r2SCAN meta-GGA predicts that InAs [F-43m] (under a constant hydrostatic tension of 2 GPa, in tension along [111], other stresses relaxed, stress and strain counted from the hydrostatic state) has a transverse strain perpendicular to the loading direction and to [1-10] at 14.1% tensile strain of -1.4 %, a transverse strain perpendicular to the loading direction and to [1-10] at 15% tensile strain of -1.4 %, a transverse strain perpendicular to the loading direction and to [1-10] at 16.2% tensile strain of -1.3 % and a transverse strain perpendicular to the loading direction and to [1-10] at 17.5% tensile strain of -1.3 %.